{"compound": "Cu2PdNi", "space_group": "P4/mmm", "system": "double counting: fixed, bands: pbesol, kelvin: 600", "method": "PBEsol+DMFT at 600 K with a fixed double counting, paramagnetic", "paramagnetic DMFT band gap [eV]": 0.0, "DMFT mass renormalization": 1.66, "linear specific-heat coefficient γ (DMFT, per f.u.) [mJ/(mol K²)]": 10.4, "largest long-lived local moment along one axis in paramagnetic DMFT [μB]": 0.35, "maximum DMFT instantaneous local moment √⟨m_z²⟩ [μB]": 0.99}
{"compound": "SnMn22B6", "space_group": "Fm-3m", "system": "double counting: fixed, bands: r2scan, kelvin: 600", "method": "r²SCAN+DMFT at 600 K with a fixed double counting, paramagnetic", "paramagnetic DMFT band gap [eV]": 0.0, "local magnetic moment at long times in dynamical mean-field theory [μB]": 1.71, "instantaneous local moment (DFT+DMFT) [μB]": 2.68}
{"compound": "CuNi7", "space_group": "Fm-3m", "system": "u: 6.0, double counting: fixed, bands: pbesol, kelvin: 600", "method": "PBEsol+DMFT at 600 K with U = 6 eV and a fixed double counting, paramagnetic", "paramagnetic DMFT band gap [eV]": 0.0, "DMFT mass renormalization": 1.70, "linear specific-heat coefficient γ (DMFT, per f.u.) [mJ/(mol K²)]": 98.7, "largest long-lived local moment along one axis in paramagnetic DMFT [μB]": 0.30, "maximum DMFT instantaneous local moment √⟨m_z²⟩ [μB]": 1.03}
{"compound": "CoPdGe", "space_group": "Cmcm", "system": "double counting: fixed, bands: pbesol, kelvin: 600", "method": "PBEsol+DMFT at 600 K with a fixed double counting, paramagnetic", "paramagnetic DMFT band gap [eV]": 0.0, "DMFT mass renormalization": 2.09, "linear specific-heat coefficient γ (DMFT, per f.u.) [mJ/(mol K²)]": 19.3, "largest long-lived local moment along one axis in paramagnetic DMFT [μB]": 0.60, "maximum DMFT instantaneous local moment √⟨m_z²⟩ [μB]": 1.47}
{"compound": "Ti8C5", "space_group": "R-3m", "method": "PBEsol+DMFT at 600 K with a fixed double counting, paramagnetic", "paramagnetic DMFT band gap [eV]": 0.0, "DMFT mass renormalization": 1.14, "linear specific-heat coefficient γ (DMFT, per f.u.) [mJ/(mol K²)]": 6.9, "maximum DMFT instantaneous local moment √⟨m_z²⟩ [μB]": 1.56, "largest long-lived local moment along one axis in paramagnetic DMFT [μB]": 0.10}
{"compound": "InRh3Sc2", "space_group": "P-3m1", "method": "PBEsol+DMFT at 600 K with a fixed double counting, paramagnetic", "paramagnetic DMFT band gap [eV]": 0.0, "DMFT mass renormalization": 1.06, "linear specific-heat coefficient γ (DMFT, per f.u.) [mJ/(mol K²)]": 2.9, "maximum DMFT instantaneous local moment √⟨m_z²⟩ [μB]": 1.18, "largest long-lived local moment along one axis in paramagnetic DMFT [μB]": 0.04}
{"compound": "Co2MgLa", "space_group": "Pmma", "system": "double counting: fixed, bands: pbesol, kelvin: 600", "method": "PBEsol+DMFT at 600 K with a fixed double counting, paramagnetic", "paramagnetic DMFT band gap [eV]": 0.0, "DMFT mass renormalization": 2.20, "linear specific-heat coefficient γ (DMFT, per f.u.) [mJ/(mol K²)]": 62.8, "largest long-lived local moment along one axis in paramagnetic DMFT [μB]": 0.83, "maximum DMFT instantaneous local moment √⟨m_z²⟩ [μB]": 1.60}
{"compound": "TlCo4La4", "space_group": "Cmc2_1", "system": "u: 6.6, double counting: fixed, bands: r2scan, kelvin: 600", "method": "r²SCAN+DMFT at 600 K with U = 6.6 eV and a fixed double counting, paramagnetic", "paramagnetic DMFT band gap [eV]": 0.0, "largest long-lived local moment along one axis in paramagnetic DMFT [μB]": 0.66, "maximum DMFT instantaneous local moment √⟨m_z²⟩ [μB]": 1.52}
{"compound": "CrVTi5Sb", "space_group": "Pmm2", "system": "double counting: fixed, bands: pbesol, kelvin: 600", "method": "PBEsol+DMFT at 600 K with a fixed double counting, paramagnetic", "paramagnetic DMFT band gap [eV]": 0.0, "DMFT mass renormalization": 1.65, "linear specific-heat coefficient γ (DMFT, per f.u.) [mJ/(mol K²)]": 59.0, "local magnetic moment at long times in dynamical mean-field theory [μB]": 1.68, "instantaneous local moment (DFT+DMFT) [μB]": 2.71}
{"compound": "Co3TcV2Si2", "space_group": "Pn-3m", "system": "double counting: fixed, bands: pbesol, kelvin: 600", "method": "PBEsol+DMFT at 600 K with a fixed double counting, paramagnetic", "paramagnetic DMFT band gap [eV]": 0.0, "DMFT mass renormalization": 1.68, "linear specific-heat coefficient γ (DMFT, per f.u.) [mJ/(mol K²)]": 49.3, "largest long-lived local moment along one axis in paramagnetic DMFT [μB]": 0.47, "maximum DMFT instantaneous local moment √⟨m_z²⟩ [μB]": 1.81}
{"compound": "CrNbGe", "space_group": "P4/nmm", "system": "double counting: fixed, bands: pbesol, kelvin: 600", "method": "PBEsol+DMFT at 600 K with a fixed double counting, paramagnetic", "paramagnetic DMFT band gap [eV]": 0.0, "DMFT mass renormalization": 2.00, "linear specific-heat coefficient γ (DMFT, per f.u.) [mJ/(mol K²)]": 23.3, "largest long-lived local moment along one axis in paramagnetic DMFT [μB]": 1.25, "maximum DMFT instantaneous local moment √⟨m_z²⟩ [μB]": 2.37}
{"compound": "Mo3CrRh11Pt", "space_group": "Amm2", "method": "r²SCAN+DMFT at 600 K with a fixed double counting, paramagnetic", "paramagnetic DMFT band gap [eV]": 0.0, "DMFT mass renormalization": 1.42, "instantaneous local moment (DFT+DMFT) [μB]": 2.56, "local magnetic moment at long times in dynamical mean-field theory [μB]": 1.42}
{"compound": "SnAlCoFe7", "space_group": "R3m", "system": "double counting: fixed, bands: r2scan, kelvin: 600", "method": "r²SCAN+DMFT at 600 K with a fixed double counting, paramagnetic", "paramagnetic DMFT band gap [eV]": 0.0, "largest long-lived local moment along one axis in paramagnetic DMFT [μB]": 2.45, "maximum DMFT instantaneous local moment √⟨m_z²⟩ [μB]": 2.69}
{"compound": "Rh2CoZr", "space_group": "I4/mmm", "system": "double counting: fixed, bands: r2scan, kelvin: 600", "method": "r²SCAN+DMFT at 600 K with a fixed double counting, paramagnetic", "paramagnetic DMFT band gap [eV]": 0.0}
{"compound": "Sn3Ni2Co2Zr3", "space_group": "I-4m2", "system": "double counting: fixed, bands: r2scan, kelvin: 600", "method": "r²SCAN+DMFT at 600 K with a fixed double counting, paramagnetic", "paramagnetic DMFT band gap [eV]": 0.0, "largest long-lived local moment along one axis in paramagnetic DMFT [μB]": 1.25, "maximum DMFT instantaneous local moment √⟨m_z²⟩ [μB]": 1.63}
{"compound": "Ta6MnCo9Si2", "space_group": "P-3m1", "system": "double counting: fixed, bands: pbesol, kelvin: 600", "method": "PBEsol+DMFT at 600 K with a fixed double counting, paramagnetic", "paramagnetic DMFT band gap [eV]": 0.0, "DMFT mass renormalization": 1.32, "linear specific-heat coefficient γ (DMFT, per f.u.) [mJ/(mol K²)]": 73.7, "local magnetic moment at long times in dynamical mean-field theory [μB]": 0.81, "instantaneous local moment (DFT+DMFT) [μB]": 2.17}
{"compound": "SnCo8", "space_group": "R-3", "system": "double counting: fixed, bands: r2scan, kelvin: 600", "method": "r²SCAN+DMFT at 600 K with a fixed double counting, paramagnetic", "paramagnetic DMFT band gap [eV]": 0.0, "largest long-lived local moment along one axis in paramagnetic DMFT [μB]": 0.94, "maximum DMFT instantaneous local moment √⟨m_z²⟩ [μB]": 1.61}
{"compound": "Ti3CrC4", "space_group": "Cmmm", "system": "double counting: fixed, bands: pbesol, kelvin: 600", "method": "PBEsol+DMFT at 600 K with a fixed double counting, paramagnetic", "paramagnetic DMFT band gap [eV]": 0.0, "DMFT mass renormalization": 1.76, "linear specific-heat coefficient γ (DMFT, per f.u.) [mJ/(mol K²)]": 19.2, "largest long-lived local moment along one axis in paramagnetic DMFT [μB]": 0.95, "maximum DMFT instantaneous local moment √⟨m_z²⟩ [μB]": 2.09}
{"compound": "Co3Zr3Ge2P", "space_group": "P-62m", "system": "double counting: fixed, bands: pbesol, kelvin: 600", "method": "PBEsol+DMFT at 600 K with a fixed double counting, paramagnetic", "paramagnetic DMFT band gap [eV]": 0.0, "DMFT mass renormalization": 1.64, "linear specific-heat coefficient γ (DMFT, per f.u.) [mJ/(mol K²)]": 42.2, "largest long-lived local moment along one axis in paramagnetic DMFT [μB]": 0.48, "maximum DMFT instantaneous local moment √⟨m_z²⟩ [μB]": 1.50}
{"compound": "CoZr2N", "space_group": "Cmcm", "system": "double counting: fixed, bands: pbesol, kelvin: 600", "method": "PBEsol+DMFT at 600 K with a fixed double counting, paramagnetic", "paramagnetic DMFT band gap [eV]": 0.0, "DMFT mass renormalization": 1.43, "linear specific-heat coefficient γ (DMFT, per f.u.) [mJ/(mol K²)]": 11.7, "largest long-lived local moment along one axis in paramagnetic DMFT [μB]": 0.39, "maximum DMFT instantaneous local moment √⟨m_z²⟩ [μB]": 1.47}
{"compound": "Nb2VN3", "space_group": "P-3m1", "system": "double counting: following, bands: r2scan, kelvin: 600", "method": "r²SCAN+DMFT at 600 K, paramagnetic", "paramagnetic DMFT band gap [eV]": 0.0, "largest long-lived local moment along one axis in paramagnetic DMFT [μB]": 0.77, "maximum DMFT instantaneous local moment √⟨m_z²⟩ [μB]": 1.91}
{"compound": "Co4Ni4Pd", "space_group": "I4/mmm", "system": "double counting: fixed, bands: r2scan, kelvin: 300", "method": "r²SCAN+DMFT at 300 K with a fixed double counting, paramagnetic", "paramagnetic DMFT band gap [eV]": 0.0, "largest long-lived local moment along one axis in paramagnetic DMFT [μB]": 0.85, "maximum DMFT instantaneous local moment √⟨m_z²⟩ [μB]": 1.64}
{"compound": "ThTcCo", "space_group": "Imma", "system": "double counting: fixed, kelvin: 300", "method": "PBEsol+DMFT at 300 K with a fixed double counting, paramagnetic", "paramagnetic DMFT band gap [eV]": 0.0, "DMFT mass renormalization": 1.60, "linear specific-heat coefficient γ (DMFT, per f.u.) [mJ/(mol K²)]": 16.3, "largest long-lived local moment along one axis in paramagnetic DMFT [μB]": 0.40, "maximum DMFT instantaneous local moment √⟨m_z²⟩ [μB]": 1.74}
{"compound": "Fe2AsP", "space_group": "P2_1/m", "system": "double counting: fixed, kelvin: 600", "method": "PBEsol+DMFT at 600 K with a fixed double counting, paramagnetic", "paramagnetic DMFT band gap [eV]": 0.0, "DMFT mass renormalization": 1.82, "linear specific-heat coefficient γ (DMFT, per f.u.) [mJ/(mol K²)]": 21.4, "largest long-lived local moment along one axis in paramagnetic DMFT [μB]": 0.52, "maximum DMFT instantaneous local moment √⟨m_z²⟩ [μB]": 1.75}
{"compound": "VPd2Cu", "space_group": "Pmmm", "system": "double counting: fixed, bands: pbesol, kelvin: 600", "method": "PBEsol+DMFT at 600 K with a fixed double counting, paramagnetic", "paramagnetic DMFT band gap [eV]": 0.0, "DMFT mass renormalization": 2.00, "linear specific-heat coefficient γ (DMFT, per f.u.) [mJ/(mol K²)]": 22.2, "largest long-lived local moment along one axis in paramagnetic DMFT [μB]": 1.31, "maximum DMFT instantaneous local moment √⟨m_z²⟩ [μB]": 2.29}
{"compound": "Fe8Nb3Mg", "space_group": "P3m1", "system": "double counting: fixed, bands: pbesol, kelvin: 600", "method": "PBEsol+DMFT at 600 K with a fixed double counting, paramagnetic", "paramagnetic DMFT band gap [eV]": 0.0, "DMFT mass renormalization": 2.12, "linear specific-heat coefficient γ (DMFT, per f.u.) [mJ/(mol K²)]": 117.3, "largest long-lived local moment along one axis in paramagnetic DMFT [μB]": 0.96, "maximum DMFT instantaneous local moment √⟨m_z²⟩ [μB]": 2.03}
{"compound": "CoMo4W3", "space_group": "Im-3m", "method": "PBEsol+DMFT at 600 K with a fixed double counting, paramagnetic", "paramagnetic DMFT band gap [eV]": 0.0, "DMFT mass renormalization": 1.72, "linear specific-heat coefficient γ (DMFT, per f.u.) [mJ/(mol K²)]": 37.6, "maximum DMFT instantaneous local moment √⟨m_z²⟩ [μB]": 1.74, "largest long-lived local moment along one axis in paramagnetic DMFT [μB]": 0.96}
{"compound": "Fe5B3", "space_group": "I4/mcm", "method": "r²SCAN+DMFT at 600 K with a fixed double counting, paramagnetic", "paramagnetic DMFT band gap [eV]": 0.0}
{"compound": "L12 Ni3Ti", "space_group": "Pm-3m", "method": "PBEsol+DMFT at 600 K with a fixed double counting, paramagnetic", "paramagnetic DMFT band gap [eV]": 0.0, "DMFT mass renormalization": 1.18, "linear specific-heat coefficient γ (DMFT, per f.u.) [mJ/(mol K²)]": 3.5, "maximum DMFT instantaneous local moment √⟨m_z²⟩ [μB]": 1.61, "largest long-lived local moment along one axis in paramagnetic DMFT [μB]": 0.09}
{"compound": "Cu2Ti4O", "space_group": "Fd-3m", "method": "PBEsol+DMFT at 600 K with a fixed double counting, paramagnetic", "paramagnetic DMFT band gap [eV]": 0.0, "DMFT mass renormalization": 1.50, "linear specific-heat coefficient γ (DMFT, per f.u.) [mJ/(mol K²)]": 38.0, "instantaneous local moment (DFT+DMFT) [μB]": 1.68, "local magnetic moment at long times in dynamical mean-field theory [μB]": 0.41}
{"compound": "AlCo5Si2", "space_group": "P4/mmm", "method": "PBEsol+DMFT at 600 K with a fixed double counting, paramagnetic", "paramagnetic DMFT band gap [eV]": 0.0, "maximum DMFT instantaneous local moment √⟨m_z²⟩ [μB]": 1.79, "largest long-lived local moment along one axis in paramagnetic DMFT [μB]": 1.50}
{"compound": "Li3TiN2", "space_group": "Ia-3", "system": "double counting: following, bands: r2scan, kelvin: 600", "method": "r²SCAN+DMFT at 600 K, paramagnetic", "paramagnetic DMFT band gap [eV]": 0.0, "DMFT mass renormalization": 1.20, "linear specific-heat coefficient γ (DMFT, per f.u.) [mJ/(mol K²)]": 5.3, "largest long-lived local moment along one axis in paramagnetic DMFT [μB]": 0.10, "maximum DMFT instantaneous local moment √⟨m_z²⟩ [μB]": 1.42}